Simulation summary

Crystal & System & Method & Remark & net Co loading per cycle at T = 200 °C [atoms/nm²] & net Si loading per cycle at T = 200 °C [atoms/nm²] & net Co loading per cycle at T = 300 °C [atoms/nm²] & net Si loading per cycle at T = 300 °C [atoms/nm²] \\
\hline
thermal AB-cycle ALD of CoSi$_{2}$ (A = Co(CO)$_{3}$(NO), B = Si$_{3}$H$_{8}$) on Co/Si-terminated CoSi$_{2}$(110) & doses: 10 Pa for 2 s then 100 Pa for 10 s, with 5 s purges & a mean-field microkinetic model on RPBE//rev-vdW-DF2 (worse than guessing on published processes) & this model missed its lab check; the model has no sink for the precursor's carbon, so any that stays limits growth; saturation is unsure, as dense layers rebuild the surface; no growth of CoSi2, with solid Si3N4 favoured; that may be false, as this functional puts deposition too far uphill & 0.00 & 0.00 & 0.018 & 0.037 \\